gas-phase reaction MoCl4(NCMe)2 + H2 → MoHCl3(NCMe)2 + HCl, NCMe: acetonitrile
functional: transition-state theory on PBE0-D3(BJ)
remark: not checked against measurements; oxidative addition wasn't searched
log10 of the pseudo-first-order rate constant in s⁻¹ at 100 Pa of co-reactant and 200 °C: -10.1
log10 of the pseudo-first-order rate constant in s⁻¹ at 100 Pa of co-reactant and 300 °C: -7.6
log10 of the pseudo-first-order rate constant in s⁻¹ at 100 Pa of co-reactant and 400 °C: -5.9

4H-SiC (P63mc) with Sn on 2.08% of the C sites (1.0×10²¹ cm⁻³), periodic array of neutral dopants, site beside 4 Si (hexagonal), at the undoped r2SCAN lattice, site symmetry 3m, no spin-orbit coupling
functional: TASK on r²SCAN geometries
remark: not checked against measurements; another form is close in energy, and other methods may prefer it
ΔEC on doping (host-core aligned): -0.046 eV
retained spectral weight at the conduction band minimum (CBM): 95 %
Sn-projected weight of the conduction-band edge: 3.2 %

a-HfO2 with OH coverage of 6.7 nm⁻², Si atom (bonded to H and 3 C) of intact adsorbed SiHMe3, coverage 0.84 per nm²
functional: PBEsol ΔSCF on r²SCAN+rVV10 geometries
remark: its lab check passed, but had no case like this; one small patch, and a learned potential made the glass
Si 2p3/2 XPS binding energy referred to the vacuum level of the surface before adsorption and calibrated to a single measured peak: 105.32 eV

splitting of a free PtOCl2 molecule into neutral PtOCl and Cl fragments
functional: CCSD(T)//ωB97X-D3(BJ)
remark: not checked against measurements; a ground state's spin is unsure
D_0: 1.97 eV

bare Ta(110)
functional: RPBE on r²SCAN+rVV10 geometries
vacuum work function: 4.66 eV

gas-phase reaction Bi(NHMe)3 → BiH(NHMe)2 + HN=CH2
functional: ωB97M-V//PBE0-D3(BJ)
remark: not checked against measurements
molar enthalpy of reaction, Δ_rH_m, at 298 K: 103.1 kJ mol⁻¹
free energy change ΔG for the reaction at 298 K, 1 bar: 55 kJ mol⁻¹
free energy change ΔG for the reaction at 500 K, 1 bar: 20 kJ mol⁻¹
free energy change ΔG for the reaction at 700 K, 1 bar: -13 kJ mol⁻¹

Si_2O≡Si dangling bond near the Si(001)/Al2O3 interface, 0.6 Å into the Si from interface 2, the lower (001) face of Si against Al2O3, total charge +1, reaction: Si-H → bare Si + H in a nearby bond
functional: HSE06
remark: one path at one site in one model; this method missed its lab check
reverse barrier: 0.59 eV

ionizing electron–RhI(CO)3 collision producing RhI(CO)2 + CO⁺ + 2e in the gas phase
functional: ωB97M-V//ωB97X-D3(BJ)
remark: not checked against measurements
reaction threshold energy from thermochemistry at 0 K: 15.61 eV

a-Si3N4 with an areal density of 4.3 per nm² for NH2 and 4.3 per nm² for NH, reaction BuCCH → C6H9* + H* (by C-H scission, opening one of the surface's Si-N bonds; BuCCH = 1-hexyne), 1.16 nm² cell
functional: r²SCAN+rVV10
remark: this method missed its lab check on barriers; its edge-sharing tetrahedra may be unusually reactive; one patch of a glass that a learned potential made; the slab has a lower form
activation barrier from the adsorbed state: 1.61 eV
transition-state energy relative to the separated reactants: 0.82 eV

w-Al0.67Sc0.33N with Zn at 12.5% of the metal sites and charge-balancing vacancies at 4.17% of the N sites, stress-free, one quasi-random Al26Sc16Zn6N46 cell, single domain
functional: r²SCAN+rVV10
remark: this method missed its lab check
d33 piezoelectric coefficient: 25.9 pm/V
d31 piezoelectric coefficient: -9.1 pm/V
d15 piezoelectric coefficient: -2.7 pm/V
d33,f of a substrate-clamped film along the c axis: 13.84 pm/V

isolated neutral Na–Ta diatomic system, lowest electronic state found
functional: scalar-relativistic r²SCAN
energy of the second-lowest electron configuration found relative to the lowest at r = 0.3 Å: 0.47 eV
energy of the second-lowest electron configuration found relative to the lowest at r = 0.35 Å: 0.58 eV
energy of the second-lowest electron configuration found relative to the lowest at r = 0.4 Å: 0.53 eV
energy of the second-lowest electron configuration found relative to the lowest at r = 0.45 Å: 0.50 eV
energy of the second-lowest electron configuration found relative to the lowest at r = 0.5 Å: 0.55 eV
energy of the second-lowest electron configuration found relative to the lowest at r = 0.6 Å: 0.42 eV

reaction TaBr5* + AlH2* → TaBr4* + AlH2Br* on the Al-terminated Al3Ta(110) surface
functional: harmonic transition-state theory on RPBE//rev-vdW-DF2
remark: only an estimate, as no saddle converged
log₁₀(k1/s⁻¹), forward step, per site with θ = 1 for each adsorbed reactant, T = 200 °C: 11.7
log₁₀(k1/s⁻¹), forward step, per site with θ = 1 for each adsorbed reactant, T = 300 °C: 11.9
log₁₀(k1/s⁻¹), forward step, per site with θ = 1 for each adsorbed reactant, T = 400 °C: 11.9
log10 of the site-normalized backward rate constant in s⁻¹ at unit coverages, 300 °C: -2.2

wurtzite AlN [P63mc], interstitial C, charge +3, spin 1/2, about C3v symmetry, nucleus: N with 1 C at 1.47 Å and 3 Al at 1.94 to 2.01 Å, 1.47 Å from the atom with the most spin, mean of 3 alike
functional: HSE06
remark: this charge is never the stable one; a lower, rearranged state exists
¹⁴N principal hyperfine coupling constant (smallest in magnitude): 3.67 MHz
¹⁴N HFC principal value Aii (second largest in magnitude): 3.94 MHz
¹⁴N hyperfine A-tensor eigenvalue with the largest absolute value: 18.7 MHz
core polarisation term of the ¹⁴N isotropic HFCC: -3.92 MHz

(101)-oriented α-cristobalite SiO2 with 2.4 O–TMS and 2.4 OH surface groups per 100 Å², band of the Si-O stretch of OH bonded to Si (mixed with the motion of the slab's own bonds; 4 modes per cell), 1.6 nm² cell
functional: r²SCAN+rVV10
remark: such values missed their lab check in r2SCAN+rVV10; one of several forms of this termination
harmonic freq. (intensity-weighted avg.): 956 cm^-1
ν̃_harm with H replaced by ²H: 935 cm^-1

the gas-phase dissociative electron attachment e⁻ + TiCpH2 → TiCpH⁻ + H
functional: B2GP-PLYP-D3(BJ)//ωB97X-D3(BJ)
remark: not checked against measurements; a ground state's spin is unsure
reaction threshold energy from thermochemistry at 0 K: 2.16 eV

aqueous cleavage of the Si-O bond of Si(OH)2-O in the ring Si(OH)2O(SiH2O)3 (a cluster model of SiO2) by F⁻, 3 further explicit waters, etchant at 1 mol/L, associative path
functional: B3LYP-D4/C-PCM
remark: this method missed its lab check
increase in Gibbs energy at 25 °C across the pair of points setting the barrier in ωB97M-V: 71.5 kJ mol⁻¹

In vacancy with 2 added H atoms near the amorphous Al2O3/amorphous In3GaZn2O8 interface, 2.3 Å into the amorphous In3GaZn2O8 from interface 1
functional: r2SCAN
remark: one site in one model; the glass itself may hold the carrier; the same calculation in HSE06 missed its lab check
Et − Ev (+1/-1), a-In3GaZn2O8: 0.69 eV

gaseous V(OMe)3⁻, quartet, anion of: trimethoxovanadium
functional: ωB97X-D3(BJ)
net atomic charge of vanadium in the Hirshfeld scheme: 0.27 e
net Hirshfeld charge per methoxo group: -0.42 e
Hirshfeld spin population ρ_spin(V): 2.79
Hirshfeld spin population on each methoxy ligand: 0.07

anatase TiO2 with 1 Mg for Ti and 2 Ta for Ti in 8 formula units, lowest arrangement found, stress-free, space group Cm, the ideal anatase cell's axes a ≤ b
functional: r²SCAN+rVV10
remark: this method missed its lab check; the cell is polar, so this may be a frozen ferroelectric's response
frequency of the soft mode polarized along a: 94 cm^-1
b-axis soft-mode frequency: 51 cm^-1
wavenumber of the soft transverse optical phonon polarised along c: 319 cm^-1
ratio of the soft-mode dielectric strength to the ionic permittivity along a: 0.22
soft-mode fraction of the ionic dielectric tensor component ε_ion,bb: 0.18
proportion of the ionic dielectric response along c arising from the soft phonon: 0.10

SiFN(CH3)2* → N(CH3)2* + SiF* on Ni-terminated δ-Ni2Si(100) (lattice parameters b < a < c)
functional: harmonic transition-state theory on rev-vdW-DF2
remark: this method missed its lab check on barriers
200 °C forward rate constant, log10(k/s⁻¹): 1.6
300 °C forward rate constant, log10(k/s⁻¹): 3.7
400 °C forward rate constant, log10(k/s⁻¹): 5.1
log10 of the site-normalized backward rate constant in s⁻¹ at unit coverages, 300 °C: 7.5

Br atom adsorbed on the Mo(111) surface
functional: r²SCAN+rVV10//rev-vdW-DF2
remark: the same calculation in rev-vdW-DF2 missed its lab check
energy of adsorption (negative = exothermic): -4.31 eV
reaction energy of formation from gaseous HBr and gaseous H2: -2.62 eV

reaction MoO2F2⁺(g) → MoO2F⁺(g) + F(g)
functional: ωB97M-V//ωB97X-D3(BJ)
remark: not checked against measurements
D(0 K): 3.09 eV

scission of the Si-N bond of Si(NH2)2F-NH2 (a Si3N4 model cluster) by HF2⁻ in aqueous solution, 3 further explicit waters, etchant at 1 mol/L, associative path
functional: PBE0-D3(BJ)/SMD//B3LYP-D4
remark: this method missed its lab check; the change with temperature is unreliable; ωB97M-V's Si-N barriers are far below those from measured etch rates
log10 of the reaction rate per bond in 1/s from the Eyring equation at 80 °C with 1 M etchant: 5.2

wurtzite gallium nitride [P63mc], V_N-V_Ga associate, net spin 0 μB at charge 0 and 1 μB at charge -1
functional: HSE06
remark: a lower electronic state was found; such barriers missed their lab check, and real ones can be far lower
Marcus barrier for conduction-band electron capture by the 0 charge state: 0.00 eV
ΔEb for h⁺ capture (Marcus), initial charge state -1: 0.00 eV